Task: estimate the PBEsol on rescaled r2SCAN geometries result for a pair of substitutional aluminum (replacing ruthenium) and interstitial oxygen atoms in Ru (#194) (supercell with 96 lattice sites) (remark: not checked against measurements; only an order of magnitude, with no vibrational entropy).
Answer: log10 of the equilibrium association constant K = [XY]/([X][Y]) in dilute solution at 100 °C (pair and free-solute concentrations per host atom) 16.3 and log10 of the equilibrium association constant K = [XY]/([X][Y]) in dilute solution at 400 °C (pair and free-solute concentrations per host atom) 9.0